Compound & Space group & System & Functional & Remark & Result \\
\hline
wurtzite GaN & P63mc & Ca on Ga's site next to Ge on Ga's site, charge +1, spin 1/2, about C1 symmetry, nucleus: N with 4 Ga at 1.92 to 1.96 Å, 2.88 Å from the atom with the most spin & r²SCAN on HSE06 geometries & in a test radical the isotropic part was over 25% off the all-electron value & ¹⁴N isotropic hyperfine coupling constant 5.06 MHz; ¹⁴N dipolar HFCC A$_{dip}$ (A∥ = A$_{iso}$ + 2A_dip) 3.82 MHz \\
c-BN & - & $\mathrm{Mn_{B}}$, charge 0, spin 2, about D2d symmetry, nucleus: N with 4 B at 1.56 to 1.58 Å, 3.01 Å from the atom with the most spin, mean of 12 alike & r²SCAN on HSE06 geometries & the ground state is unsure; in a test radical the isotropic part was over 25% off the all-electron value & ¹⁴N isotropic hyperfine coupling constant 0.24 MHz; ¹⁴N dipolar HFCC A$_{dip}$ (A∥ = A$_{iso}$ + 2A_dip) 0.22 MHz \\
w-AlN & - & $\mathrm{Y_{Al}}$-$\mathrm{V_{Al}}$, charge -2, spin 1/2, about Cs symmetry, nucleus: N with 3 Al at 1.86 Å, with the most spin & HSE06 & - & ¹⁴N isotropic hyperfine coupling constant 25.6 MHz; ¹⁴N dipolar HFCC A$_{dip}$ (A∥ = A$_{iso}$ + 2A_dip) 36.6 MHz; quadrupolar coupling constant C$_Q$ for nitrogen-14 5.14 MHz; EFG asymmetry parameter η 0.06; local spin population from Voronoi analysis 0.786 electrons; atomic s spin population ρ$_s$ (PAW sphere) 0.019 electrons \\